Calculated properties

DFT-HSE06 predicts that tetragonal Ba₂MgHgAs₄ (I4̄m2) (remark: doubtful: it includes the strain energy of another functional's geometry) has a formation energy from the elements of -0.79 eV atom⁻¹.